Task: estimate the rev-vdW-DF2 with HSE06 band edges result for the F interstitial in wurtzite GaN [P63mc] (Δμ_i = 0 for all elements, relative to the elemental phases) (remark: a lower state may be missing; not checked against measurements).
Answer: energy of defect formation with the Fermi level at the gap centre 0.30 eV and favoured charge state with the Fermi energy at the middle of the band gap -1 e